DFT results

Within HSE, the (11-20) surface of MgZn3S3Se in P3m1 (3.9 Å film) is found to have an avg. NN distance rNN of 2.289 Å, a film thickness (nucleus to nucleus) of 2.550 Å and a minimum distance between any two atoms of 2.260 Å.